First-principles data

compound; space group; case; theory; result
monoclinic CdZnW2O8 (cadmium zinc tungsten oxide); P2, no. 3; +2.4% [100] uniaxial strain, lateral dimensions fixed; DFT (LDA); computed smallest direct gap 2.920 eV
orthorhombic KNa2AuO2 (potassium sodium gold oxide); Imm2, no. 44; -; HSE06@PBE; computed smallest direct gap 1.815 eV
orthorhombic FeCoPt2 intermetallic; Cmmm, no. 65; -; DFT (r2SCAN); "D(E) averaged from about 0.4 eV below to about 0.4 eV above EF 0.664 states/eV per atom; spin polarization around the Fermi energy -56.99 %; maximum site-projected spin moment 3.350 Bohr magnetons"
Cs2MoZnF6; Fm-3m; -; DFT-PBE; net magnetization 0.2 μB per atom